Simulation summary

Compound; Space group; System; Functional; Remark; Computed gap between the highest occupied and lowest unoccupied levels [eV]
Ge8S3Se4Te; Cm, no. 8; -; PBEsol; -; 0.151
Ba3NiO9Ru2; P-3m1, no. 164; V_Ba (q = 0) center (site 2 of 2), 30-atom cell; TPSS; "not the ground state; doubtful: the moment doesn't fit the electron count, so bands are partly filled on this k-mesh"; 0.000